Calculated properties

According to isotropic Eliashberg theory in PBEsol, with spin-orbit coupling, HgPo in Fm-3m, #225 has an isotropic Eliashberg Tc with SOC of 3.8 K.